Calculated properties

Crystal  Symmetry  System  lab value  Theory  Result
NaClO₄ (sodium perchlorate)  I4₁/a  spin-restricted  NaClO4 (Cmcm): cohesive energy 2.818 eV per atom; NaClO4 (orthorhombic, Cmcm): density 2.5 g/cm³ (single crystal)  DFT-r2SCAN  D_calc 2.74 g/cm^3; cohesive energy per atom 2.91 eV atom⁻¹
B2 HfOs  -  -  -  DFT-r2SCAN  D_calc 17.93 g/cm^3; cohesive energy per atom 8.01 eV atom⁻¹; total density of states (TDOS) at E_F 0.13 per eV per atom
Cu₂Pt₂Si₄Sr  P4₂mc  spin-restricted  -  DFT-r2SCAN  D_calc 8.08 g/cm^3; cohesive energy per atom 4.80 eV atom⁻¹; total density of states (TDOS) at E_F 0.32 per eV per atom
Cu2TeCl6  R-3  -  -  r2SCAN+rVV10  D_calc 3.67 g/cm^3; decomposition energy ΔE_d (compound minus competing phases) 61 meV atom⁻¹; cohesive energy per atom 2.77 eV atom⁻¹